{"formula": "Cd3S2Te", "sg": "P3m1, No. 156", "case": "(11-20)-oriented surface, 6.4-Å-thick slab", "xc": "HISS+SOC", "computed band gap [eV]": 2.62}
{"formula": "Fr2Se", "case": "slab model of the (110) surface, around 15 angstroms thick, outermost francium swapped out for rubidium", "xc": "DFT-r2SCAN", "computed band gap [eV]": 1.60}
{"formula": "Fe7Si", "sg": "I4/mmm", "case": "(100) surface, 7.9 Å film", "xc": "HISS", "computed band gap [eV]": 0.00}
{"formula": "InLa2ScSe6", "sg": "Pm, No. 6", "xc": "DFT-HSE06", "computed band gap [eV]": 1.62}
{"formula": "Cl4Cs2I2Pd", "sg": "I4/mmm, No. 139", "case": "(100)-oriented surface, 16.1-Å-thick slab", "xc": "HISS", "computed band gap [eV]": 2.43}
{"formula": "Cr2TaW", "sg": "Fm-3m, No. 225", "case": "(110)-oriented surface, 6.4-Å-thick slab", "xc": "PBEsol+DMFT", "computed band gap [eV]": 0.00}
{"formula": "CaSn2", "case": "(10-10) film, about 12 Å thick, with Ga for the outermost Sn", "xc": "DFT-PBEsol", "computed band gap [eV]": 0.00}
{"formula": "AgAuScY", "sg": "F-43m, No. 216", "case": "(110)-oriented surface, 4.9-Å-thick slab", "xc": "r2SCAN+D3(BJ)-ATM", "computed band gap [eV]": 0.00}
{"formula": "S4Se2Sn3", "sg": "R3, No. 146", "case": "2D sheet, 2L", "xc": "HISS", "computed band gap [eV]": 2.14}
{"formula": "LuMoO6Ra2", "sg": "Fm-3m, No. 225", "case": "(110)-oriented surface, 8.9-Å-thick slab", "xc": "DFT-HSE06", "computed band gap [eV]": 0.00}
{"formula": "Al3Ir4Sn3", "sg": "P2/m, No. 10", "xc": "DFT-HSE06", "computed band gap [eV]": 0.00}
{"formula": "BCCoZr", "sg": "P4/nmm, No. 129", "xc": "DFT-HSE06", "computed band gap [eV]": 0.00}
{"formula": "FeMo2Ta3", "sg": "P4/mmm, No. 123", "case": "(101)-oriented surface, 9.0-Å-thick slab", "xc": "DFT-HSE06", "computed band gap [eV]": 0.00}
{"formula": "AlAs2In2N", "sg": "P3m1, No. 156", "case": "(11-20)-oriented surface, 7.9-Å-thick slab", "xc": "DFT-HSE06", "computed band gap [eV]": 1.16}
{"formula": "MgAgBi", "sg": "F-43m", "case": "(110) surface, 16.4 Å film", "xc": "DFT-HSE06", "computed band gap [eV]": 0.00}
{"formula": "FLaPRh", "sg": "P4/nmm, No. 129", "case": "(100)-oriented surface, 9.7-Å-thick slab", "xc": "SG4", "computed band gap [eV]": 0.00}